compound & case & theory & Al-N bond length of the adsorbed species [angstrom] & C-N bond length of the adsorbed species [angstrom] \\
\hline
Al(N(CH3)2)(acac) adsorbed on Al/Ru-terminated RuAl(110) & acac: acetylacetonate & rev-vdW-DF2 & 1.90 & 1.47 \\